transition-state theory on rev-vdW-DF2//r2SCAN+rVV10 predicts that HfCl4 adsorbed on a full inhibitor layer of octylphosphonic acid (bound by OctPO3H2 + OH* → PC8H18O3* + H2O; 4.1 per nm²), less one molecule per cell, on a-SiO₂ slab with 4.1 surface OH per nm² (1.45 nm² surface unit cell) (remark: not checked against measurements; it binds more strongly between the inhibitors; one patch of a glass that a learned potential made; rates may be too high at low temperature; the reference layer relaxed to a lower form; the slab has a lower form; with estimated vibrations) has a Arrhenius activation energy of molecular desorption (250 °C) of 0.45 eV, a log10 of the rate constant of molecular desorption in s⁻¹ (150 °C) of 11.1, a log10 of the rate constant of molecular desorption in s⁻¹ (250 °C) of 12.2 and a log10 of the rate constant of molecular desorption in s⁻¹ (350 °C) of 12.9.
transition-state theory on r2SCAN+rVV10 predicts that HfCl4 adsorbed on a full inhibitor layer of (dimethylamino)trimethylsilane (bound by SiMe3(NMe2) + H* → SiC3H9* + C2H7N; 2.8 per nm²), less one molecule per cell, on Co native oxide surface model: wurtzite CoO(0001), 5.7 OH/nm², all bridging (1.40 nm² supercell, gas pressure 10 Pa) (remark: not checked against measurements; with estimated vibrations) has a log10 of the equilibrium fractional coverage by the intact molecule, ignoring reactions (250 °C) of 0.0.
rev-vdW-DF2//r2SCAN+rVV10 predicts that the reaction [C8H17O3P]H* + HfCl4 → [C8H17O3P]HfCl3* + HCl at a full inhibitor layer of octylphosphonic acid (bound by OctPO3H2 + NH2* → PC8H18O3* + NH3; 4.3 per nm²) on amorphous Si₃N₄ surface with 4.3 NH₂ nm⁻² and 4.3 NH nm⁻² (1.16 nm² surface unit cell) (remark: not checked against measurements; from a constrained structure, not a true saddle; its edge-sharing tetrahedra may be unusually reactive; one patch of a glass that a learned potential made; the slab has a lower form; the top may be a constrained point on the way into the layer) has a transition-state energy (relative to the separated reactants) of 1.49 eV.
transition-state theory on optB88-vdW//r2SCAN+rVV10 gives the reaction RuCp2 → C10H9Ru* + H* (by C-H scission; RuCp2 = bis(cyclopentadienyl)ruthenium) on bare TiC(100) (1.21 nm² cell, gas at 10 Pa) (remark: r2SCAN+rVV10 missed its lab check on sticking probabilities) a Arrhenius activation energy of the reaction from the adsorbed state (250 °C) of 0.85 eV, a log10 of the rate constant of the reaction from the adsorbed state in s⁻¹ (250 °C) of 4.1, a log10 of the reverse rate constant in s⁻¹ (250 °C) of -1.1 and a log10 of the forward rate per site in s⁻¹, ignoring the reverse reaction (250 °C) of -2.0.
rev-vdW-DF2//r2SCAN+rVV10 predicts that tris(methylcyclopentadienyl)yttrium adsorbed on a full inhibitor layer of aniline (bound by aniline + OH* → C6H6N* + H2O; 4.2 per nm²) on a-HfO₂ slab with 6.7 surface OH per nm² (1.19 nm² surface unit cell) (remark: not checked against measurements; one patch of a glass that a learned potential made) has a molecular adsorption energy (negative if bound) of -0.76 eV.
transition-state theory on r2SCAN+rVV10 predicts that the reaction [C2H2N3]* + Ru(tmm)(CO)3 → [C2H2N3]Ru(tmm)(CO)2* + CO (Ru(tmm)(CO)3 = tricarbonyl(trimethylenemethane)ruthenium) at a full inhibitor layer of 1,2,4-triazole (bound by triazole → C2H2N3* + ½ H2; 5.4 per nm²), less one molecule per cell, on bare Cu(111) (1.48 nm² cell, gas at 10 Pa) (remark: not checked against measurements; with estimated vibrations) has a Arrhenius activation energy of desorption of the gaseous product (250 °C) of 0.28 eV, a log10 of the prefactor of desorption of the gaseous product in s⁻¹ (250 °C) of 14.5 and a log10 of the rate constant of desorption of the gaseous product in s⁻¹ (250 °C) of 11.7.
optB88-vdW//r2SCAN+rVV10 gives the reaction MoOCl4 → MoCl4* + O* on Ru (101̄0), bare (0.92 nm² surface unit cell) (remark: r2SCAN+rVV10 missed its lab check on barriers; a higher saddle may lie on the way; its electronic state is in doubt; r2SCAN+rVV10's magnetism here may be an artefact) a transition-state energy (relative to the separated reactants) of -5.15 eV.
transition-state theory on optB88-vdW//r2SCAN+rVV10 predicts that GaCl3 adsorbed on a full inhibitor layer of butanethiol (bound by BuSH → C4H9S* + ½ H2; 5.6 per nm²) on clean TiN(100) surface (1.78 nm² surface unit cell) (remark: not checked against measurements; the reference layer relaxed to a lower form; with estimated vibrations) has a log10 of the rate constant of molecular desorption in s⁻¹ (150 °C) of 11.9 and a log10 of the rate constant of molecular desorption in s⁻¹ (250 °C) of 12.7.
transition-state theory on r2SCAN+rVV10 gives the reaction MoO2Cl2 → MoOCl2* + O* at a full inhibitor layer of (dimethylamino)trimethylsilane (bound by SiMe3(NMe2) → SiC5H14N* + ½ H2; 0.9 per nm²) on bare NiSi(010), in the setting Pnma, whose b is the shortest axis (1.13 nm² cell, gas at 10 Pa) (remark: not checked against measurements; from a constrained structure, not a true saddle; the slab has a lower form; with estimated vibrations) a Arrhenius activation energy of the reaction from the adsorbed state (400 °C) of 0.01 eV, a log10 of the prefactor of the reaction from the adsorbed state in s⁻¹ (400 °C) of 13.2, a log10 of the rate constant of the reaction from the adsorbed state in s⁻¹ (400 °C) of 13.1, a log10 of the reverse rate constant in s⁻¹ (400 °C) of 11.3 and a log10 of the forward rate per site in s⁻¹, ignoring the reverse reaction (400 °C) of 4.2.
transition-state theory on optB88-vdW//r2SCAN+rVV10 predicts that the reaction HfCl4 → HfCl3* + Cl* at a full inhibitor layer of ethanethiol (bound by EtSH → C2H5S* + ½ H2; 6.1 per nm²), less one molecule per cell, on W (110), bare (1.48 nm² supercell, gas pressure 10 Pa) (remark: not checked against measurements; from a constrained structure, not a true saddle; the top may be a constrained point on the way into the layer; the top of the way in, as none of the reaction's own was located; with estimated vibrations) has a Arrhenius activation energy of the reaction from the adsorbed state (250 °C) of 0.25 eV, a log10 of the rate constant of the reaction from the adsorbed state in s⁻¹ (250 °C) of 9.2, a log10 of the reverse rate constant in s⁻¹ (250 °C) of 3.9 and a log10 of the forward rate per site in s⁻¹, ignoring the reverse reaction (250 °C) of 0.4.
r2SCAN+rVV10 gives HfCl4 adsorbed on a full inhibitor layer of aniline (bound by aniline → C6H6N* + H*; 1.7 per nm²), less one molecule per cell, on bare RuO2(110) (1.18 nm² cell) (remark: r2SCAN+rVV10's magnetism here may be an artefact) a shortest distance from the molecule's Cl to the surface's Ru of 2.37 Å, a shortest distance from the molecule's Hf to the surface's O of 2.06 Å, a height of the precursor's Hf above the undisturbed layer's top heavy atom of -1.5 Å and a net Bader charge of the adsorbed molecule of 0.09 e.
transition-state theory on r2SCAN+rVV10 predicts that the reaction [C4H9S]* + MoO2Cl2 → Cl* + [C4H9S]MoO2Cl at a full inhibitor layer of butanethiol (bound by BuSH → C4H9S* + ½ H2; 5.7 per nm²) on Ir (111), bare (1.59 nm² supercell, gas pressure 10 Pa) (remark: not checked against measurements; from a constrained structure, not a true saddle; the top may be a constrained point on the way into the layer; with estimated vibrations) has a Arrhenius activation energy of the reaction from the adsorbed state (400 °C) of 2.17 eV, a log10 of the prefactor of the reaction from the adsorbed state in s⁻¹ (400 °C) of 12.2, a log10 of the rate constant of the reaction from the adsorbed state in s⁻¹ (400 °C) of -4.1 and a log10 of the reaction probability per collision (400 °C) of -16.8.